We ran r2SCANh on LiCaN (space group Pnma) and found that its computed minimum direct band gap is 2.50 eV, its volumetric mass density is 2.40 g/cm3 and its formation energy with respect to competing phases is -39 meV/atom.
We ran r2SCAN on LiScGeO₄ (space group P4₁22) and found that its computed band gap is 4.58 eV.
When Cs₄Cu₃O₄ (space group I4̄) is calculated with r2SCAN+rVV10, the magnetic moment is 0.00 μB/atom.
We ran r2SCAN+U on MgFe2O4 (space group R3m) and found that its magnetic moment is 0.71 μB/atom. Measurements on MgFe2O4 (spinel, Fd-3m) find a saturation moment per atom of 0.157 μB (0 K).
We ran r2SCAN on K₂MgPdF₆ (space group Pmma) and found that its magnetic moment is 0.20 μB/atom.
When Li4BeFeN4 (space group I222) is calculated with r2SCAN, the mean atomic volume is 9.2 Å³ per atom.
We ran r2SCAN on PbZr5Te3Se (space group P3m1) and found that its volumetric mass density is 7.96 g/cm3, its formation energy with respect to competing phases is 89 meV/atom, its E_coh per atom is 4.98 eV/atom and its DOS at E_F is 0.46 per eV per atom.
We ran r2SCAN0 on Rb₂LiAlF₆ (space group P3̄m1) and found that its E_f is -3.53 eV/atom.
When Ba₂Mn₃AsP₃ (space group Imm2) (transition: Néel) is calculated with r2SCAN fit to orders, the Curie–Weiss temperature Θ_CW from exchange parameters fitted to magnetic orderings is -2545 K and the magnon bandwidth from energy mapping is 206 meV.
When Rb2NaCrI6 (space group P-3m1) is calculated with r2SCAN, the highest magnetic moment on any atom is 3.12 μB, the magnetization is 0.00 T and the energetic preference for ferromagnetism over the lowest-lying alternative ordering is -3 meV per magnetic atom.
When LiBF4 (space group Cmcm) is calculated with HSE06, the computed minimum direct band gap is 11.58 eV.
When NaCrGe2S6 (space group C2/c) is calculated with PBE, the magnetic moment is 0.00 μB/atom.
When KFeSi₂O₆ (space group Fdd2) is calculated with r2SCAN+U, the magnetic moment is 0.00 μB/atom.
We ran r2SCAN on BiTiOsO₆ (space group P312) and found that its E_f is -1.91 eV/atom.
When BaSO4 (space group I41/amd) is calculated with DD-r2SCANH with spin-orbit coupling, the computed band gap is 9.83 eV.
We ran r2SCAN+U on NaCaMnO4 (space group Imma) and found that its magnetic moment is 0.00 μB/atom.
We ran r2SCAN+D4 on SCl₅F (space group P4̄3m) and found that its mean atomic volume is 28.8 Å³ per atom.
When Rb₂C₁₄(CO₃) (space group P6̄) is calculated with r2SCAN+rVV10, the volumetric mass density is 2.84 g/cm3, the formation energy with respect to competing phases is 58 meV/atom, the E_coh per atom is 6.81 eV/atom and the DOS at E_F is 0.10 per eV per atom.
When Na3Bi5O12 (space group Pm) is calculated with r2SCAN, the computed band gap is 0.00 eV.
When Al₂(BO₃)F₃ (space group R32) is calculated with r2SCAN+rVV10, the mean atomic volume is 8.6 Å³ per atom.
When W₉Ir₉B₂ (space group Imm2) is calculated with PBE, the magnetic moment is 0.00 μB/atom.
When Bi4Te2S (space group R-3m) is calculated with r2SCAN+D4, the E_f is -0.24 eV/atom.
When Na3Co4S8 (space group P-3m1) (no spin) is calculated with r2SCAN, the mean atomic volume is 16.9 Å³ per atom.
When Zr2CCl2 (space group P-3m1) (no spin) is calculated with r2SCAN+rVV10, the mean atomic volume is 18.3 Å³ per atom.